When In2 O3 in P$\bar{4}$m2 is calculated with GGA-PBE (remark: doubtful: it includes the strain energy of another functional's geometry), the total-energy difference E − E_Ia$\bar{3}$ is 344.4 meV per atom.

When La2O3 in P6/mmm (started as P-62m) is calculated with MACE-MPA-0 (machine-learned potential), the total-energy difference E − E_Ia$\bar{3}$ is 265.2 meV per atom.